- In2O3 in the Ia-3 structure with 1.56% substitution of In by Sb (4.8×10²⁰ cm⁻³), neutral dopant in a periodic supercell, site coordinated by 6 O, undoped r2SCAN lattice parameters, without SOC: TASK on r²SCAN geometries (remark: the same calculation in HSE06 missed its lab check) electron effective mass from the plasma frequency 0.382 mₑ, ωp (unscreened) 1.86 eV